Ti6GeBi2 (P-62m)
functional: r²SCAN
ε_2 at 0.5 eV excluding the intraband (Drude) term: 46
ε_2 at 0.75 eV excluding the intraband (Drude) term: 46
ε_2 at 1 eV excluding the intraband (Drude) term: 38
ε_2 at 1.25 eV excluding the intraband (Drude) term: 38
ε_2 at 1.5 eV excluding the intraband (Drude) term: 36
ε_2 at 2 eV excluding the intraband (Drude) term: 14

intermetallic La5ScZn6 (Immm)
functional: r²SCAN
compression modulus: 51 GPa

Ca2MgIn6 (P-3m1)
functional: r²SCAN
ε_2 at 3 eV excluding the intraband (Drude) term: 11
ε_2 at 5 eV excluding the intraband (Drude) term: 3.7

barium palladium silver germanide (Ba2Pd3AgGe4) (P-4m2)
functional: r²SCAN
mean Bader atomic volume of barium: 24.7 Å³
mean Bader atomic volume of palladium: 21.8 Å³
mean Bader atomic volume of silver: 20.5 Å³
mean Bader atomic volume of germanium: 20.0 Å³

yttrium iridium germanide (Y2Ir3Ge) (P63/mmc)
functional: r²SCAN
ε_2 at 3 eV excluding the intraband (Drude) term: 17
ε_2 at 5 eV excluding the intraband (Drude) term: 8.4

intermetallic Sc6MgAl5 (Cmmm)
functional: r²SCAN
CIE 1976 lightness: 82
CIELAB a*: 0.00
b* value: 4
CIELAB chroma: 4

Ba3Ta2MoO9 (P-3m1)
functional: r²SCAN+U
net spin moment: 0.13 μB/atom

nickel tin sulfide (Ni9Sn2S2) (I-4m2), tin-119 Mössbauer spectra
functional: r²SCAN
δ(Sn) relative to CaSnO3 or SnO2: 1.35 mm/s
quadrupole splitting (QS) at the Sn site: 0.10 mm/s
electric field gradient V_zz at Sn: -1.10 ×10²¹ V/m²
EFG asymmetry (Sn): 0.86